{"compound": "plumbous fluoride", "space_group": "R-3m", "system": "substitutional Bi impurity at the Pb site, biaxial ε_∥ = -3% on (111), 25% Bi", "method": "HSE06", "computed largest gap near E_F [eV]": 3.911, "computed gap between the highest occupied and lowest unoccupied levels [eV]": 0.822, "total spin moment per cell [Bohr magnetons]": 1, "largest local magnetic moment (spin contribution) [Bohr magnetons]": 0.583, "experiment": "undoped PbF2 (cubic, Fm-3m): band gap 5.0 eV"}